DFT results

monoclinic ordered Sn0.25Ge0.75Te (Pm, No. 6), Cu substituting for Ge (site 2 of 3), 1 of 12 replaced / r2SCAN+rVV10 / substitution energy: 0.25 eV
tetragonal Hf2TaIr (P4/mmm, No. 123) / DFT (r2SCAN) / density of states within about 0.4 eV of the Fermi level: 0.787 states/eV per atom
FeRh2Pt (P4/mmm), neutral Fe-on-Pt antisite, 32-atom cell / BEEF-vdW / density of states within about 0.4 eV of the Fermi level: 1.013 states/eV per atom / spin polarisation near the Fermi level: 0.12 % / net spin moment of the cell: 34.36 μB / largest spin moment on one atom: 3.115 μB
tetragonal BaScAs (P4/nmm, No. 129) / DFT-PBEsol / elastic constant C33: 21.59 GPa / elastic constant C44: 6.15 GPa / Poisson's ratio (Hill average): 0.262 / longitudinal speed of sound in a polycrystal: 3.051 km/s / transverse speed of sound in a polycrystal: 1.734 km/s / elastic Debye temperature: 181.2 K
orthorhombic Sn4C2PSe (Amm2, No. 38) / DFT (r2SCAN) / volume: 18.2 Å³ per atom
α-SnF2 (C2/c), Ge substituting for Sn (3-fold site), 6.25% Ge / hybrid DFT (HSE06) / calculated widest gap near the Fermi level: 4.125 eV / calculated gap between filled and empty levels: 4.125 eV
hexagonal YZnGa (P63mc, No. 186) / BEEF-vdW / density of states within about 0.4 eV of the Fermi level: 0.261 states/eV per atom
(10-10) hexagonal Y6GaSn2 surface (P-62m, No. 189), thickness t = 21.3 Å / DFT (r2SCAN) / calculated band gap: 0.00 eV
(110) cubic V3W surface (Fm-3m, No. 225), thickness t = 10.6 Å / LDA+SOC / surface energy: 3.02 J/m²
Hg2SiGeS2 (Pc) / PET-OMAD-S (machine-learned potential) / formation energy: -0.15 eV per atom
hexagonal YRh3Cu2 (P6/mmm, No. 191), neutral vacant Y site, 36-atom supercell / HSEsol / density of states within about 0.4 eV of the Fermi level: 0.700 states/eV per atom
(100) tetragonal GaAl4N2P3 surface (I-4m2, No. 119), thickness t = 7.2 Å / hybrid DFT (HSE06) / ionization energy: 5.13 eV
L12 AgCu3 (Pm-3m), (111) surface, 4.3 Å film / hybrid DFT (HSE06) (remark: doubtful: it includes the strain energy of another functional's geometry) / surface energy: 1.07 J/m²
(001) tetragonal Ag4TeO5 surface (I4/m, No. 87), thickness t = 3.9 Å / DFT (r2SCAN) / mean distance to the nearest neighbour: 2.021 Å / distance between the film's outermost nuclei: 2.372 Å / shortest distance between two atoms: 1.820 Å
Cu7Zn2Ga2 (Imm2), (010) surface, 5.4 Å film / DFT-PBEsol / calculated band gap: 0.00 eV
orthorhombic Ti2Ta2Pt4Al3Cu5 (Fmm2, No. 42) / PET-OMat-S (machine-learned potential) (remark: doubtful: the cell and its end members may not have kept one structure) / energy of mixing from TiTaPt2Al4 and TiTaPt2Cu4 in the Pmm2 structure: -12.05 meV/atom
MoPt2Cu (P4/mmm) / DFT-PBEsol / lowest optical phonon at the zone centre (negative if imaginary): 99.19 cm⁻¹
tetragonal RhGa4Al (I4/mcm, No. 140) / DFT (r2SCAN) / density of states within about 0.4 eV of the Fermi level: 0.363 states/eV per atom
tetragonal Ca4MgAg (P4/mmm, No. 123) / hybrid DFT (HSE06) / formation energy: -0.11 eV per atom
CdZn7O8 (Amm2), Al substituting for Zn (site 1 of 4), 1 in 14 / hybrid DFT (HSE06) / calculated widest gap near the Fermi level: 2.103 eV / calculated gap between filled and empty levels: 0.000 eV
InI2, (001)-oriented film, approx. thickness 11 Å, Br instead of the outermost I / DFT (r2SCAN) / electron affinity: 4.00 eV
(10-11) rhombohedral Rh2Pd3 surface (R-3m, No. 166), thickness t = 9.4 Å / HSE03 / density of states within about 0.2 eV of the Fermi level: 1.048 states/eV per atom
Hf2VN3 (P-3m1) / DFT-PBEsol (remark: doubtful) / density of states within about 0.4 eV of the Fermi level: 0.535 states/eV per atom
In8Se7S (P3m1), neutral S-on-Se antisite (site 5 of 7), 48-atom cell, from the pure elements / HSE06+D3(BJ) (remark: doubtful: it includes the strain energy of another functional's geometry) / formation energy: -0.17 eV